First-principles data

When tetragonal Al3Ir2Mn in P4/mmm (-3.6% biaxial strain in (110), no Poisson relaxation) is calculated with optB86b-vdW, the density of states within about 0.2 eV of the Fermi level is 0.423 states/eV per atom, the spin polarisation near the Fermi level is -66.92 % and the largest spin moment on one atom is 1.350 μB.
When cubic LaNi7O12 in Im-3 is calculated with N12, the net magnetic moment is 0.18 μB per atom.
We ran r²SCAN+rVV10 on cubic Cr6InSi in Pm-3 (+2% isotropic strain within the (001) plane) and found that its density of states within about 0.2 eV of the Fermi level is 0.671 states/eV per atom.
When tetragonal SbSrZr in I4/mmm (+2.4% isotropic strain within the (001) plane) is calculated with TM, the density of states within about 0.2 eV of the Fermi level is 1.063 states/eV per atom, the energy relative to the unstrained cell is 9.981 meV/atom and the mean in-plane stress, positive in tension is 2.233 GPa.
When Ba2MgSeO6 in Fm-3m (+2.4% biaxial strain in the (001) plane) is calculated with revTPSS, the onset of strong absorption (10 per μm) is 5.428 eV, the reflectance at 589 nm is 14.46 %, the refractive index at 589 nm is 2.200, the extinction coefficient at 589 nm is 0.220, the refractive index at 193 nm is 2.398 and the extinction coefficient at 193 nm is 0.409.
When hexagonal Co2Cu3W3 in P-62m is calculated with rSCAN, the density of states within about 0.2 eV of the Fermi level is 0.921 states/eV per atom.
When cubic perovskite GeO3Ti is calculated with rev-vdW-DF2+U, the mean electron effective mass is 0.29 electron masses.
When hexagonal LuN2Ta in P6_3/mmc is calculated with MS2 (remark: doubtful: the cell isn't fully relaxed), the formation energy is -1.59 eV per atom.
When tetragonal AuBaFSe in P4/nmm is calculated with DFT (LDA), the hole mass (harmonic mean over directions) is 0.391 m_e, the shear modulus (Hill average) is 23.17 GPa, the Young's modulus (Hill average) is 63.46 GPa, the elastic constant C11 is 138.4 GPa and the elastic constant C12 is 53.95 GPa.
We ran DFT-r2SCAN on A-type La2O3 (applied [0001]–[1-100] shear of +3.6%) (remark: doubtful) and found that its hole mass (harmonic mean over directions) is 1.627 m_e.
We ran DFT (LDA) on orthorhombic IrNb2O8Ru in Imm2 (+1.5% isotropic strain within the (001) plane) and found that its net magnetic moment is 0.05 μB per atom.
When monoclinic As2O8Pb3 in C2/m (in the Pb3P2O8 lattice) is calculated with DFT-HSE06, the calculated smallest direct gap is 4.616 eV.
When tetragonal AgK5O2Te in P4/mmm is calculated with GW (G₀W₀@HSE06), the calculated smallest direct gap is 3.256 eV.
When rhombohedral GaNiRu2Sc4 in R-3m is calculated with DFT-HSE06 (remark: doubtful: it includes the strain energy of another functional's geometry), the formation energy is -0.69 eV per atom.
When portlandite CaH2O2 is calculated with MS1, the calculated smallest direct gap is 5.044 eV.
When orthorhombic Cd2Ir3Ni3 in Pmmm is calculated with DFT-PBEsol (remark: without LO-TO splitting), the highest zone-center phonon frequency is 235 cm⁻¹.
We ran GLLB-SC on orthorhombic ordered Ge0.5Si0.5O2 in Fdd2 (ε_[001] = +3%, uniaxial) and found that its hole mass (harmonic mean over directions) is 2.789 m_e.
When tetragonal Co4Ti5W in P4/mmm is calculated with HISS, the volume is 13.3 Å³ per atom.
When orthorhombic ordered Zn0.75Hg0.25S in Pmm2 is calculated with DFT-HSE06, the density is 5.115 g/cm³, the mean distance to the nearest neighbour is 2.374 Å, the lattice constant a is 3.906 Å, the lattice constant b is 7.853 Å, the lattice constant c is 5.556 Å and the mean distance from the Zn site to its 4 nearest neighbours is 2.359 Å.
We ran LAK on tetragonal Li3S4Sb in I4/mmm (remark: doubtful: it includes the strain energy of another functional's geometry) and found that its formation energy is -0.84 eV per atom.
When Fe4Pt3Ni in I4/mmm is calculated with SOGGA11, the net magnetic moment is 1.59 μB per atom.
When LaSeBr in Pnma is calculated with DFT-HSE06, the volume is 27.6 Å³ per atom.
We ran PET-MAD-S 1.6+D3(BJ) (machine-learned potential) on C7H7ClO4 in P-1 (at 0.5 GPa) and found that its lowest optical phonon at the zone centre (negative if imaginary) is 44.18 cm⁻¹.
When rhombohedral Ni3Se2Tl2 in R-3m is calculated with PET-OMat-S (machine-learned potential), the volume is 18.9 Å³ per atom.